First-principles data

At the rev-vdW-DF2//r²SCAN+rVV10 level, the reaction O-[C3H9Si]* + CoCp2 → O-Co(C5H5)* + [C3H9Si]C5H5 (CoCp2 = bis(cyclopentadienyl)cobalt) at a full inhibitor layer of (dimethylamino)trimethylsilane (bound by SiMe3(NMe2) + H* → SiC3H9* + C2H7N; 0.7 per nm²) on methylated a-SiO₂ representing SiOCH, with surface densities of 2.8 nm⁻² for Si-CH₃ and 1.4 nm⁻² for OH (surface cell area 1.45 nm²) (remark: not checked against measurements; a higher saddle may lie on the way; from a constrained structure, not a true saddle; one patch of a glass that a learned potential made; the slab may have a lower form) shows a transition-state energy (relative to the separated reactants) of 2.24 eV and an activation barrier (from the adsorbed state) of 2.79 eV.